Simulation summary

With r2SCAN, we obtain for Bi4 Cd1 Ge2 Mg1 (I-4) (remark: doubtful: it includes the strain energy of another functional's geometry) a formation energy of 0.09 eV atom⁻¹.

With PET-OMat-S (machine-learned potential), we obtain for Mg1 S4 Se2 Zn5 (P3m1) (remark: without LO-TO splitting) a highest-frequency Γ mode without LO–TO splitting of 353 cm-1.

Calculations on KMgAuSe2 (P2/c) with DD-r2SCANH yield a calculated band gap E_g of 3.77 eV.

Calculations on Pt2Mo-type MoNi2 (Immm) (ε_biax = -3% in the (001) plane) with LDA yield a DOS near E_F (about ±0.2 eV) of 0.660 states/eV per atom and a ⟨v_F⟩ of 3.924 10⁵ m/s.

With AM05+SOC, we obtain for Cr1 Ru1 Ta1 Zr1 (P4mm) a DOS near E_F (about ±0.2 eV) of 0.751 states/eV per atom, a max. atomic spin moment m_s of 0.604 Bohr magnetons and a maximum absolute site-resolved orbital moment m_orb of 0.012 Bohr magnetons.

Calculations on Ca1 F6 Pd1 (Fm-3m) (ε_biax = +1% in the (111) plane) with HSE06 yield a calculated minimum direct band gap of 4.327 eV.

Calculations on Ge1 Hg3 O4 (P1) with HSE06+D3(BJ) (remark: without LO-TO splitting) yield a highest-frequency Γ mode without LO–TO splitting of 823 cm-1.

With SevenNet-0 (machine-learned potential), we obtain for Be1 Cd3 Te4 (P3m1) a min. optical phonon freq. at Γ (imag. as negative) of 22.00 cm-1.

With PBEsol, we obtain for SnHg3ZnS5 (R3m) an effective mass of electrons of 0.07 m₀.

Calculations on As1 Li1 O4 Zn1 (I-4) with r2SCAN+rVV10 yield a harmonic mean of the directional hole effective masses of 2.979 m₀.

With PBEsol+U, we obtain for Mg5ZnSe2Te4 (P3m1) a volume of 29.8 Å³/atom.

Calculations on Al1 Cu4 Ga1 Sc1 Ti1 (P4/mmm) with LDA (remark: doubtful: it includes the strain energy of another functional's geometry) yield a formation energy of -0.40 eV atom⁻¹.

Calculations on B1 Ga1 P2 (P-4m2) (ε_biax = +1.2% in the (110) plane) with WC yield a volume of 16.0 Å³/atom.

With HSE06+D3(BJ), we obtain for C1 Se2 Ta2 (R-3m) a min. optical phonon freq. at Γ (imag. as negative) of 108.8 cm-1.

Calculations on Mg3RhCd2 (P4/mmm) (on the lattice of Mg3RhAg2) with HSE06 yield a calculated band gap E_g of 0.00 eV.

Calculations on Co1 Mg1 Zr1 (Cmcm) (under 9 GPa pressure) with r2SCAN (remark: without LO-TO splitting) yield a highest-frequency Γ mode without LO–TO splitting of 325 cm-1.